Calculated properties

TaN (P6̄2m), cobalt impurity atoms dissolved, chemical potentials bounded by the elemental phases or spontaneous vacancy formation, competing compounds not considered by RPBE on r²SCAN geometries (remark: the same calculation in r2SCAN missed its lab check; may not be converged with the cell's size; this route is in doubt) => equilibrium activation energy for diffusion by the Ta vacancy mechanism, relative to its most stable site (Ta-rich limit) 5.47 eV, N-rich equilibrium activation enthalpy of diffusion via V_Ta, with its most stable site as the zero of energy 3.50 eV